First-principles data

- 3C-SiC (space group F-43m) doped with 1.5×10²¹ cm⁻³ Mn occupying 3.12% of the C sites, periodic array of neutral dopants, at the undoped r2SCAN lattice, site symmetry m, no spin-orbit coupling: HSE06 on r2SCAN geometries (remark: not checked against measurements; another form is close in energy, and other methods may prefer it) theoretical mean energy of the fourth-lowest minority-spin impurity band in the gap (above the valence band edge) 1.75 eV, theoretical bottom of the fourth-lowest minority-spin impurity band in the gap (above the valence band edge) 1.65 eV, theoretical top of the fourth-lowest minority-spin impurity band in the gap (above the valence band edge) 1.87 eV, filling of the fourth-lowest minority-spin impurity band in the gap 100 %, share on Mn of the fourth-lowest minority-spin impurity band in the gap 63 %, share on Mn's neighbors of the fourth-lowest minority-spin impurity band in the gap 10 %